Simulation summary

formula, symmetry, system, method, remark, result
InSbGeTe4, -, sheet, HSE, doubtful, electron affinity 4.29 eV
AuCu2In4, C2/m, -, HISS, -, calculated band gap 0.00 eV
Mg3Se2Te, Cc, "(010) surface, 19.4 Å film", HSE, -, surface energy 0.40 J/m2
HfCo4As2, No. 136, "(100)-oriented surface, 7.0 Å film", HISS, doubtful, work function 4.51 eV